Compound  System  Theory  Result
[Hf(C3H4O3)(H2O)6]²⁺(aq)  dodecahedral, singlet, ligand bound by 1 alcohol O and 1 carboxyl O; ligand, in any protonation state: L-lactate  B3LYP-D4/C-PCM with no outer waters  bond length between hafnium and the ligand's alcohol O 1.993 Å; distance from the Hf center to the coordinated carboxyl oxygen 2.150 Å; shortest Hf–O(water) distance 2.242 Å; longest Hf–O(H2O) bond 2.335 Å
aqueous [Hf(C3H6NO3)(OH)3(H2O)] complex  distorted octahedral, singlet, ligand bound by 1 alcohol O and 1 carboxyl O, protonated at amine N; ligand, in any protonation state: L-serinate  B3LYP-D4/C-PCM with no outer waters  bond length between hafnium and the ligand's alcohol O 2.047 Å; distance from the Hf center to the coordinated carboxyl oxygen 2.236 Å; shortest Hf–OH bond length 2.028 Å; maximum Hf–OH bond distance 2.038 Å; length of the Hf–O(aqua) bond 2.431 Å